Computed values

Crystal; Space group; System; Functional; Result
Ca3Cu4Ga4; I-42m; Cd-on-Ga substitution, substituted fraction x = 1/12; r²SCAN; density of states within about 0.4 eV of the Fermi level 0.439 states/eV per atom
RuIr5(110) surface; P4/mmm; t_film = 7.6 Å; r2SCAN+SOC; work function 5.50 eV